DFT results

We ran MACE-MPA-0 (machine-learned potential) on CrCo5 (Cmmm) and found that its formation energy is 0.05 eV per atom.
We ran TPSS on CrTi2NbN4 (R3m) (remark: doubtful: it includes the strain energy of another functional's geometry) and found that its formation energy is -1.25 eV per atom.
When C2H6I5SeTa (Cmc21) is calculated with PET-OMat-S+D3(BJ) (machine-learned potential), the formation energy is -0.42 eV per atom.
We ran LDA on Ba2Au5BiSb2 (P-4m2) (remark: doubtful: it includes the strain energy of another functional's geometry) and found that its formation energy is -0.40 eV per atom.
We ran vdW-DF-C09 on LuAsO4 (I41/amd) (remark: doubtful: it includes the strain energy of another functional's geometry) and found that its formation energy is -2.35 eV per atom.
When Hg3K2FrSb2 (R-3m) is calculated with MS1 (remark: doubtful: it includes the strain energy of another functional's geometry), the formation energy is -0.19 eV per atom.
We ran HSE06 on Mg2Cd2S3Se (Cmm2) and found that its formation energy is -1.12 eV per atom.
We ran PBEsol on ScRbSSe (R3m) and found that its formation energy is -1.68 eV per atom.
We ran MS-PBEl on Zr2PdCu (P4/mmm) and found that its formation energy is -0.41 eV per atom.
We ran PBEsol on NiCoZn2Cr2 (Amm2) and found that its formation energy is 0.01 eV per atom.
We ran r2SCAN on Cd2Hg8SeS5Te4 (Cm) and found that its formation energy is -0.22 eV per atom.
We ran MACE-MPA-0 (machine-learned potential) on ordered MnS0.5Se0.5 (I41/amd) (remark: not the ground state) and found that its formation energy is -0.43 eV per atom.
We ran HSE06 on SrPdCu4 (P-6m2) (remark: doubtful: it includes the strain energy of another functional's geometry) and found that its formation energy is -0.23 eV per atom.
We ran SevenNet-0 (machine-learned potential) on CuPbSrO2F2 (Cmcm) and found that its formation energy is -2.04 eV per atom.
When CO2 (Pnma) (Pnma starting geometry) is calculated with SevenNet-l3i5+D3(BJ) (machine-learned potential) (remark: doubtful: it relaxed to a cell whose proportions differ from the given one's by over 8%), the formation energy is -1.32 eV per atom.
When Mo3SnSe2Te6 (P3m1) is calculated with PET-OMat-S (machine-learned potential) (remark: doubtful: it includes the strain energy of another functional's geometry), the formation energy is -0.23 eV per atom.